- InVO4 in I41/a, [110] axis strained by +1.5%, remaining dimensions unchanged: DFT-PBEsol strain-induced change in total energy 1.571 meV atom⁻¹, stress along the uniaxial loading direction (positive for tension) 3.573 GPa
- Ru4Ir3 in P3m1, -0.75% uniaxial strain along [11-20]: CHGNet 0.3.0 (machine-learned potential) strain-induced change in total energy 0.481 meV atom⁻¹, stress along the uniaxial loading direction (positive for tension) -1.511 GPa
- In2PSb in R3m, [0001] axis strained uniaxially by +1.5%: CHGNet 0.3.0 (machine-learned potential) strain-induced change in total energy 0.541 meV atom⁻¹, stress along the uniaxial loading direction (positive for tension) 0.332 GPa
- AlGaN2 in P4/mmm, [110] axis strained uniaxially by -0.5%: PBE+D3(BJ) strain-induced change in total energy 0.210 meV atom⁻¹, stress along the uniaxial loading direction (positive for tension) -1.528 GPa
- cubic RuO4, biaxially strained by +1.2% in the (111) plane: PET-MAD-S 1.6+D3(BJ) (machine-learned potential) strain-induced change in total energy 0.141 meV atom⁻¹, mean in-plane stress (negative in compression) 0.157 GPa
- Li2NbOsO6 in R3, +2.4% (0001) biaxial strain, out-of-plane dimension fixed: DFT (LDA) (remark: doubtful) strain-induced change in total energy 9.501 meV atom⁻¹
- CdZnTe2 in Pmm2, biaxially strained by +1.5% in the (001) plane: bond-order (force field) strain-induced change in total energy 2.353 meV atom⁻¹, mean in-plane stress (negative in compression) 0.816 GPa
- InN, [0001] axis strained uniaxially by +1.6%: WC strain-induced change in total energy 1.906 meV atom⁻¹, stress along the uniaxial loading direction (positive for tension) 2.485 GPa
- Ti3MoCN in Imm2, [010] axis strained uniaxially by +1.5%: CHGNet 0.3.0 (machine-learned potential) strain-induced change in total energy 1.972 meV atom⁻¹, stress along the uniaxial loading direction (positive for tension) 3.219 GPa
- ZrO2 in P42/nmc, biaxially strained by -1.5% in the (100) plane: PET-MAD-S 1.6 (machine-learned potential) strain-induced change in total energy 4.857 meV atom⁻¹, mean in-plane stress (negative in compression) -4.746 GPa
- In4P2AsSb in Pmm2, +2.25% uniaxial strain along [010], other dimensions held: GFN1-xTB (tight binding) strain-induced change in total energy 3.747 meV atom⁻¹, stress along the uniaxial loading direction (positive for tension) 1.863 GPa
- Ti3Nb3Al2C4 in P-3m1, biaxially strained by -1.5% in the (10-10) plane: SevenNet-l3i5 (machine-learned potential) strain-induced change in total energy 6.114 meV atom⁻¹, mean in-plane stress (negative in compression) -4.976 GPa
- Mg3Al2N4 in C2/c, -1.5% biaxial strain in the (010) plane: DFT-PBEsol strain-induced change in total energy 2.340 meV atom⁻¹, mean in-plane stress (negative in compression) -2.248 GPa
- Ti3NbC4 in P-43m, +2% uniaxial strain along [110], other dimensions held: SevenNet-l3i5 (machine-learned potential) strain-induced change in total energy 4.074 meV atom⁻¹, stress along the uniaxial loading direction (positive for tension) 4.796 GPa
- Mg3Zn2O5 in C2/m, [001] axis strained by +3%, remaining dimensions unchanged: SevenNet-l3i5 (machine-learned potential) strain-induced change in total energy 7.912 meV atom⁻¹, stress along the uniaxial loading direction (positive for tension) 8.559 GPa
- GeSi5 in Imm2, shear strain of +2.4% between the [100] and [001] directions: Tersoff (force field) strain-induced change in total energy 2.540 meV atom⁻¹, τ 1.663 GPa
- CaMgB8 in Pmn21, biaxially strained by -1.5% in the (001) plane: DFT-PBE strain-induced change in total energy 4.621 meV atom⁻¹, mean in-plane stress (negative in compression) -5.191 GPa
- TaNbO5 in Pm, biaxially strained by +2.4% in the (001) plane: DFT-PBEsol strain-induced change in total energy 22.46 meV atom⁻¹, mean in-plane stress (negative in compression) 10.65 GPa
- α-quartz SiO2, biaxially strained by +0.5% in the (0001) plane: DFT-PBEsol strain-induced change in total energy 0.096 meV atom⁻¹, mean in-plane stress (negative in compression) 0.367 GPa
- Al2PAs in P3m1, biaxially strained by +1% in the (0001) plane: DFT (LDA) strain-induced change in total energy 2.332 meV atom⁻¹, mean in-plane stress (negative in compression) 1.745 GPa
- vacancy-ordered double perovskite Cs2SnI6, [001] axis strained by +2%, remaining dimensions unchanged: PBE+D3(BJ) strain-induced change in total energy 0.736 meV atom⁻¹, stress along the uniaxial loading direction (positive for tension) 0.277 GPa
- BaAgAs in P63/mmc, +3% (10-10) biaxial strain, out-of-plane dimension fixed: MACE-MPA-0 (machine-learned potential) strain-induced change in total energy 13.78 meV atom⁻¹, mean in-plane stress (negative in compression) 2.410 GPa
- Sr2WO5 in Pnma, +3% (001) biaxial strain, out-of-plane dimension fixed: DFT-PBE strain-induced change in total energy 13.06 meV atom⁻¹, mean in-plane stress (negative in compression) 4.655 GPa
- Sc2TaVO8 in I-4, +3% biaxial strain in the (001) plane: PET-MAD-S 1.6 (machine-learned potential) strain-induced change in total energy 20.88 meV atom⁻¹, mean in-plane stress (negative in compression) 9.588 GPa
- In3Sb3SeTe8 in Cm, biaxially strained by -0.8% in the (001) plane: PET-OMat-S+D3(BJ) (machine-learned potential) strain-induced change in total energy 0.633 meV atom⁻¹, mean in-plane stress (negative in compression) -0.442 GPa
- NiMn in R-3m, -1.5% biaxial strain in the (0001) plane: MACE-MPA-0 (machine-learned potential) strain-induced change in total energy 3.151 meV atom⁻¹, mean in-plane stress (negative in compression) -3.161 GPa
- BaSrTi2O6 in Imm2, -1.5% biaxial strain in the (001) plane: rigid-ion Morse (force field) (remark: doubtful) strain-induced change in total energy 6.327 meV atom⁻¹, mean in-plane stress (negative in compression) -5.549 GPa
- TiF2Cl2 in Cmmm, biaxially strained by +0.5% in the (010) plane: rev-vdW-DF2 strain-induced change in total energy 0.331 meV atom⁻¹, mean in-plane stress (negative in compression) 0.786 GPa
- Pb2ZrNbO6 in P4/mmm, [001] axis strained uniaxially by -0.75%: MACE-MPA-0 (machine-learned potential) strain-induced change in total energy 0.550 meV atom⁻¹, stress along the uniaxial loading direction (positive for tension) -1.647 GPa
- W3MoS3Se5 in P3m1, -2.4% biaxial strain in the (0001) plane: PBE+D3(BJ) strain-induced change in total energy 18.62 meV atom⁻¹, mean in-plane stress (negative in compression) -6.725 GPa
- α-cristobalite GeO2 in P41212, [110] axis strained uniaxially by +1%: WC strain-induced change in total energy 0.139 meV atom⁻¹, stress along the uniaxial loading direction (positive for tension) 0.334 GPa
- NiCu in P-6m2, biaxially strained by -2% in the (0001) plane: MEAM (force field) strain-induced change in total energy 11.20 meV atom⁻¹, mean in-plane stress (negative in compression) -8.380 GPa